compound; space group; case; functional; remark; result; experimental value
HfZrSi2; P21/m; -; PET-MAD-S 1.6 (machine-learned potential); -; "modulus of rigidity (Hill average) 90.31 GPa; E_VRH 221.4 GPa"; -
ZrTa2C3; P-3m1; V substituting for Zr, 1 in 4; r²SCAN; -; density of electronic states g(E) within roughly 0.4 eV on either side of the Fermi level 0.333 states/eV per atom; -
Mg2Hg2STe3; Pmm2; -; PBEsol+U; -; cell volume per atom 31.2 Å³ per atom; -
hcp Co; P63/mmc; (10-10) surface, 6.5 Å film; SevenNet-l3i5 (machine-learned potential); -; surface energy γ 2.22 J m-2; Co (β (HCP), P63/mmc): mean surface energy 2.1 J/m²
DyLaRu6B4; P6/mmm; -; MACE-MPA-0 (machine-learned potential); -; c44 60.11 GPa; -
Hf2TaC3; C2/m; -; PET-OMAD-S (machine-learned potential); -; lowest optical phonon frequency at Γ (imaginary shown as negative) 117.6 1/cm; -
LiBiCl2Br2; Cmmm; 2D form, 3-layer-thick film; r2SCAN+rVV10; -; energy of cleavage 0.24 J m-2; -
Al3GaF12; Im-3m; -; PET-MAD-S 1.6 (machine-learned potential); -; bulk modulus 129 GPa; -
Mo2S2SeTe; Cm; -; LDA; -; hole effective mass (harmonic mean over directions) 0.854 m₀; -
SnSiO4; Cmmm; (010) surface, 12.9 Å film; PBE; -; VBM depth below vacuum 7.27 eV; -
ZrTiGe2Si2(110) surface; F222; 4.4 Å thin film; PBE; -; surface energy γ 1.56 J m-2; -
SrCaGe; Pnma; (001) surface, 18.4 Å film; PBEsol+D3(BJ); -; VBM depth below vacuum 1.65 eV; -
Ti2GaAl; Pmmm; point defect Cd_{Al}, dopant: Cd, 25%; PBE; -; "unit-cell parameter a 2.836 angstrom; lattice constant b 4.059 angstrom; unit cell dimension c 5.664 angstrom; average nearest-neighbor distance at the 12-coordinate dopant site 2.885 angstrom; lattice volume change on a per-atom basis 1.780 %"; -
HfSnSe4; P2/m; 2D form, 1L; LDA; doubtful: it includes the strain energy of another functional's geometry; E_form -0.71 eV/atom; -
TeO3; Pnma; -; HSE06@PBE; -; computed direct gap Eg,dir 2.449 eV; -
Ni3Ga2Sn2; C2/m; (001) surface, 4.9 Å film; PBE; -; surface energy γ 0.76 J m-2; -
Bi2Sb2Se3Te3; Cm; -; HSE06@PBE; -; computed direct gap Eg,dir 1.104 eV; -
Mg2Ag; I4/mmm; -; r2SCAN+D3(BJ); -; "density of electronic states g(E) within roughly 0.2 eV on either side of the Fermi level 0.248 states/eV per atom; average vF 12.39 10⁵ m/s"; -
WMo3O12; Amm2; -; rev-vdW-DF2; -; "unit-cell parameter a 7.510 angstrom; lattice constant b 3.773 angstrom; unit cell dimension c 14.37 angstrom; mass density 5.413 g/cm^3; average nearest-neighbor distance ⟨dNN⟩ 1.807 angstrom; avg. interlayer spacing 7.185 angstrom"; -
Ta3NbO10; Pm; -; PBE; -; "computed maximum gap around the Fermi energy 2.138 eV; computed E_LUMO − E_HOMO 2.138 eV"; -
TaNbMo4P6; Cm; point defect S_{P} (site 2 of 3), 1 of 12 replaced; PBEsol; -; density of electronic states g(E) within roughly 0.4 eV on either side of the Fermi level 0.443 states/eV per atom; -
rutile-type NiF2; -; point defect F_{i}⁰, 24-atom supercell; PBE; -; largest host-atom relaxation distance 1.116 angstrom; -
CSi7; P-4m2; point defect N_{C}, 1 of 4 replaced; r²SCAN; doubtful; substitution energy -0.37 eV; -
FeB-type HfSi(100) surface; Pnma; 6.8 Å thin film; r²SCAN; -; "average nearest-neighbor distance ⟨dNN⟩ 2.528 angstrom; separation of the film's two opposite outermost atomic planes 5.196 angstrom; minimum interatomic distance 2.417 angstrom"; -